Calculated properties

bare Co(0001) slab, surface Co atom (bonded to 9 Co, and to O of the adsorbate; 0.1 Å above the adsorbate-free surface's top heavy atom; one of 4 alike) beside reacted H2O2 (split into 2 × OH (on Co)), adsorbed at an areal density of 1.19/nm²; PBEsol ΔSCF on r2SCAN+rVV10 geometries (remark: other products may be lower; about the mean of a spin-split line); Co 2p3/2 core-level shift with respect to the substrate line: -0.16 eV
clean Si-Co-Si trilayer-terminated CoSi$_{2}$(111), surface Co atom (bonded to 7 Si, and to C of the adsorbate; 0.4 Å below the adsorbate-free surface's top heavy atom) beside intact adsorbed CF2, adsorbed at an areal density of 0.91/nm²; r2SCAN ΔSCF on r2SCAN+rVV10 geometries (remark: its lab check passed, but had no case like this; at best metastable, as a reacted form is lower); Co 2p3/2 core-level shift with respect to the substrate line: -0.03 eV; initial-state part of BE(Co 2p3/2) − BE(substrate Co 2p3/2): 0.09 eV; final-state contribution to the Co 2p3/2 core-level shift relative to the substrate peak: -0.12 eV